Simulation summary

gaseous Fe(Me-amd)3, Me-amd: N,N'-dimethylacetamidinato by ωB97M-V//PBE0-D3(BJ) (remark: a ground state's spin is unsure) -> spin multiplicity of the lowest-energy spin state 6
gaseous Nb(OH)3⁻, anion of: trihydroxoniobium by ωB97M-V//ωB97X-D3(BJ) -> ground-state 2S + 1 value 2
gaseous TaH4⁺, cation of: tantalum tetrahydride by ωB97M-V//ωB97X-D3(BJ) -> ground-state 2S + 1 value 1
gaseous InCl(OMe)⁺, cation of: chloro(methoxo)indium by ωB97M-V//ωB97X-D3(BJ) -> ground-state 2S + 1 value 1
gaseous IrO2, name: iridium dioxide by ωB97M-V//ωB97X-D3(BJ) -> ground-state 2S + 1 value 2
gaseous RhF2, name: rhodium difluoride by ωB97M-V//ωB97X-D3(BJ) -> ground-state 2S + 1 value 4
gaseous ReBr4⁺, cation of: rhenium tetrabromide by ωB97M-V//ωB97X-D3(BJ) -> ground-state 2S + 1 value 3
gaseous YS⁻, anion of: yttrium monosulfide by ωB97M-V//ωB97X-D3(BJ) -> ground-state 2S + 1 value 1
gaseous MoFCl3, name: trichlorofluoromolybdenum by ωB97M-V//ωB97X-D3(BJ) -> ground-state 2S + 1 value 3
gaseous InI2⁻, anion of: indium diiodide by ωB97M-V//ωB97X-D3(BJ) -> ground-state 2S + 1 value 1
gaseous Cr(OAc)3 by ωB97M-V//PBE0-D3(BJ) -> spin multiplicity of the lowest-energy spin state 4
gaseous In(NMe2)2⁻, anion of: bis(dimethylamido)indium by ωB97M-V//ωB97X-D3(BJ) -> ground-state 2S + 1 value 1
gaseous Rh(NO)⁺, cation of: nitrosylrhodium by ωB97M-V//ωB97X-D3(BJ) -> ground-state 2S + 1 value 2
gaseous Co(SiH3)(CO)4 by ωB97M-V//PBE0-D3(BJ) -> spin multiplicity of the lowest-energy spin state 1
gaseous Ta(NEt2)2, name: bis(diethylamido)tantalum by ωB97M-V//ωB97X-D3(BJ) -> ground-state 2S + 1 value 2
gaseous PF4 by ωB97M-V//PBE0-D3(BJ) -> spin multiplicity of the lowest-energy spin state 2
gaseous Ru(tmm)(CO)3, tmm: trimethylenemethane by ωB97M-V//PBE0-D3(BJ) -> multiplicity of the lowest-energy spin state 1
gaseous Se(OMe)⁺, cation of: methoxoselenium by ωB97M-V//ωB97X-D3(BJ) -> ground-state 2S + 1 value 3
gaseous Si(NMe2)2(OiPr)⁺, cation of: bis(dimethylamido)(isopropoxo)silicon by ωB97M-V//ωB97X-D3(BJ) -> ground-state 2S + 1 value 1
gaseous Cr(CO)5(N2) by ωB97M-V//PBE0-D3(BJ) -> spin multiplicity of the lowest-energy spin state 1
gaseous RhCl4⁺, cation of: rhodium tetrachloride by ωB97M-V//ωB97X-D3(BJ) -> ground-state 2S + 1 value 1
gaseous W(CO)5(N2)⁻, in loosely held pieces, anion of: pentacarbonyl(dinitrogen)tungsten by ωB97M-V//ωB97X-D3(BJ) -> ground-state 2S + 1 value 2
gaseous ReCl⁺, cation of: rhenium monochloride by ωB97M-V//ωB97X-D3(BJ) -> ground-state 2S + 1 value 6
gaseous CuH2⁺, rearranged, cation of: copper dihydride by ωB97M-V//ωB97X-D3(BJ) -> ground-state 2S + 1 value 1